Simulation summary

formula & space group & system & theory & remark & lowest optical phonon at the zone centre (negative if imaginary) [cm⁻¹] \\
\hline
H$_2$KNaTe$_2$ & No. 6 & - & MACE-MPA-0+D3(BJ) (machine-learned potential) & doubtful: it relaxed to a cell whose proportions differ from the given one's by over 8% & -156.3 \\
2H-MoTe2 & P63/mmc & - & r²SCAN+rVV10 & - & 23.60 \\
GaN$_3$Sc$_2$ & No. 164 & at the lattice parameters of Sc$_2$AlN$_3$ & SevenNet-0 (machine-learned potential) & - & 117.0 \\
Pt$_3$Te$_2$ & - & two-dimensional crystal & PBE & - & -25.22 \\
Al$_3$As$_2$BSb$_2$ & No. 38 & - & r²SCAN+D3(BJ) & - & 50.89 \\
SeTi & No. 194 & +2.4% biaxial strain in (0001), no Poisson relaxation & PBEsol & - & 164.3 \\
KTi2CP & P4mm & - & PET-OMAD-S (machine-learned potential) & - & 80.70 \\
K3ScF2Cl4 & I4/mmm & - & PET-MAD-S 1.6 (machine-learned potential) & - & -43.43 \\
AgCu$_6$In$_5$ & No. 156 & - & MACE-MPA-0 (machine-learned potential) & - & 12.39 \\
Mo$_2$Ti & No. 139 & - & PET-OMAD-S (machine-learned potential) & - & 213.4 \\
cubic CsF$_3$Pb & No. 221 & - & WC & - & -84.12 \\
Ni3Al & Fm-3m & - & PET-OMat-S (machine-learned potential) & - & 185.8 \\
HfSeTe & - & sheet, +3% biaxial strain in its plane & PBE & - & 76.71 \\
GaInN$_2$ & No. 115 & (001) plane strained biaxially by -1% & SevenNet-0 (machine-learned potential) & - & 140.0 \\
alpha-Zr & - & (0001) plane strained biaxially by -3.6% & PBEsol & - & 50.73 \\
Al$_2$In$_4$N$_3$PSb$_2$ & No. 6 & - & MACE-MPA-0 (machine-learned potential) & - & 15.51 \\
alpha-CW & - & (0001) plane strained biaxially by -1.5% & PBE & - & 593.2 \\
Al$_4$TiW & No. 22 & - & EAM (force field) & - & 16.66 \\
Al$_2$NP & No. 156 & (0001) plane strained biaxially by +1% & PBEsol & - & 146.2 \\
TiCu & P4/nmm & -3% biaxial strain in the (001) plane & EAM (force field) & - & 167.1 \\
Al2GeSiO7 & Cm & - & MACE-MPA-0 (machine-learned potential) & - & 43.76 \\
AgHP2O6 & R32, No. 155 & - & MACE-MPA-0 (machine-learned potential) & - & -1158 \\
CdLi$_2$P$_2$Zn & No. 115 & uniaxial ε_[100] = +2%, ε$_⊥$ = 0 & CHGNet 0.3.0 (machine-learned potential) & - & 54.09 \\
CuMoNi & No. 156 & - & PET-OMat-S (machine-learned potential) & - & 100.5 \\